amorphous 3:1:1 indium-gallium-zinc oxide, O atom (bonded to 3 In; 3.71 Å from the defect) at interstitial H (charge -1; as a hydroxyl; nearest metals Zn at 2.4 Å, Zn at 2.7 Å, In at 2.7 Å, In at 2.9 Å and In at 2.9 Å)
functional: DFT-r2SCAN
remark: not checked against measurements; a learned potential made the glass; metals trap two of the electrons, and in HSE06 such forms are almost never as stable as charge +1; includes a lasting rearrangement of the glass; without the cell's charged background, about 0.2 eV higher per unit of positive charge; with the core hole its sign may differ
initial-state O 1s binding-energy shift (relative to its element's mean in the defect-free film): -0.66 eV
initial-state O 1s binding-energy shift (relative to the same atom without the defect): -0.08 eV

atomic I coadsorbed with a pre-existing Ni adlayer (15.6 atoms nm⁻²) on Si-terminated NiSi₂(111), surface cell area 1.15 nm²
functional: optB88-vdW//rev-vdW-DF2
remark: the same calculation in rev-vdW-DF2 missed its lab check on clean surfaces
adsorption energy (negative if bound): -2.85 eV
change in adsorption energy from the clean surface (positive if weaker): -0.32 eV

alpha-quartz SiO₂ [P3₂21], C-Na pair (C_O–Naᵢ), energetically preferred configuration in each charge state
functional: DFT-HSE06
remark: the supercell may bias an open shell's anisotropy; not checked against measurements
slope of the formation energy with tensile biaxial strain in the (001) plane (charge 0): -94 meV/%
slope of the formation energy with tensile strain under uniaxial stress along [100] (charge 0, minimum over orientations): -58 meV/%
slope of the formation energy with tensile strain under uniaxial stress along [100] (charge 0, maximum over orientations): -35 meV/%

clean Mo(100), recoil ejection of Mo from the surface, momentum imparted at polar angle 25° from the outward normal, azimuth random among open directions, to the outermost Mo (9 Mo–Mo bonds to the surface), cell area 0.79 nm², T = 0 K
functional: r²SCAN molecular dynamics
remark: not checked against measurements
outward kinetic energy left to the Mo once it has escaped (estimated after a recoil of 8.699 eV): 0.19 eV
outward kinetic energy left to the Mo once it has escaped (estimated after a recoil of 9.177 eV): 0.56 eV
outward kinetic energy left to the Mo once it has escaped (estimated after a recoil of 10.18 eV): 1.41 eV

AlSb [F-43m], PKA on the Al sublattice, 4-fold coordinated by Sb, 144 atoms in the cell, 0 K, knock-on direction ≈3° from [111] and 3° from an outward bond vector, Sb atom 2.7 Å ahead and 0.1 Å off that line, one run with recoil energy 13.1 eV
functional: HSE06 on r²SCAN geometries
remark: not checked against measurements
energy stored in the relaxed damage: 4.94 eV

4H-SiC [P63mc], Mg on Si's site next to P on C's site, 4H polytype, charge +2, spin 3/2, on the quasi-cubic site of C and the quasi-cubic site of Si, about C3v symmetry, nucleus: P with 3 Si at 2.17 Å and 1 Mg at 2.39 Å, part of the defect, 3.18 Å from the atom with the most spin
functional: r²SCAN on HSE06 geometries
remark: the isotropic part lacks core polarization
isotropic ³¹P hyperfine coupling a: 131 MHz
axial ³¹P hyperfine coupling b (A∥ = a + 2b): 23.3 MHz

substrate-free film of 7 cation layers cut parallel to (0001) from a wurtzite-type AlN crystal (P63mc), 2×2 cell, 3 pairs of OH⁻ (+ face) and H⁺ (− face), 1 Al → La per 33 Å² cell, dopants mid-film in the middle layers
functional: LDA on r²SCAN+rVV10 geometries
remark: not checked against measurements
solution energy (taking up rock-salt LaN and giving off wurtzite AlN): 3.269 eV per La

m-HfO₂, C-Y pair (CO–YHf), energetically preferred configuration in each charge state
functional: DFT-HSE06
remark: the supercell may bias an open shell's anisotropy; not checked against measurements
slope of the formation energy with tensile biaxial strain in the (001) plane (charge +2, Fermi level at the valence band top): -162 meV/%
slope of the formation energy with tensile strain under uniaxial stress along [100] (charge +2, Fermi level at the valence band top): -26 meV/%

MoC [P-6m2], Si diffusing by the vacancy mechanism, substitutional on the C site, paired with V_C
functional: DFT-r2SCAN
remark: this method missed its lab check
activation energy of diffusion at a fixed vacancy concentration: 2.39 eV

Si(111), with one OH on each top Si atom, ordered monolayer of the aminosilane C22H49NSi (O-H* + R-SiMe2(NMe2) → O-SiMe2R* + HNMe2, R = octadecyl), 3.13 molecules per nm², 2 per cell
functional: BEEF-vdW on rev-vdW-DF2 geometries
remark: not checked against measurements
reaction energy per molecule (from the uncoated surface and the gas, negative if favourable): -1.19 eV

Al-site W in the Σ5 (210)/[001] symmetric tilt GB of RuAl with the CsCl structure, solute coverage 2.51 atoms/nm²
functional: LAK + Landauer transport
remark: the same calculation in r2SCAN missed its lab check on pure metals' clean boundaries; the solute hardly binds there; the solute's site lies off the boundary plane; may not be converged
specific resistance added to the clean boundary's: 0.63 fΩ m²
specific resistance: 2.58 fΩ m²
mean electron reflection probability: 77.4 %
Landauer conductance per area: 0.3005 ×10¹⁵ S/m²

alpha-Al2O3 [R-3c], F on O's site next to Mg on Al's site, charge -1, spin 1/2, about C1 symmetry, nucleus: Mg with 1 F at 1.94 Å and 5 O at 1.95 to 2.16 Å, part of the defect, 3.49 Å from the atom with the most spin
functional: DFT-HSE06
remark: this charge is never the stable one
quadrupole coupling eQVzz/h of ²⁵Mg: 7.47 MHz
field-gradient asymmetry η: 0.68
net spin on the atom (in its Voronoi cell): 0.051 electrons
net s spin on the atom (in its PAW sphere): 0.005 electrons
net p spin on the atom (in its PAW sphere): 0.004 electrons
net d spin on the atom (in its PAW sphere): 0.001 electrons